At the DFT-HSE06 level, a (001)-oriented orthorhombic MoCoGe surface in Pnma, orthorhombic (3.5 Å film) (remark: doubtful: it includes the strain energy of another functional's geometry) shows a surface energy of 2.03 J/m².
According to DFT-PBEsol, triclinic ordered Au2C3Se2.5S0.5 in P1, triclinic has a volume of 18.8 Å³ per atom.
According to DFT-HSE06, the point defect Sb_Sn (site 1 of 3) in orthorhombic La2Pd3ZnSn4 in C222, orthorhombic (1 in 12) has a substitution energy of 0.03 eV.
At the DFT-r2SCAN level, the point defect v_Ba^0 in rhombohedral BaPd2Al in R-3m, rhombohedral (52-atom cell) shows a mean outward shift of the defect site's first shell of neighbours of 0.042 Å and a largest shift of a host atom of 0.135 Å.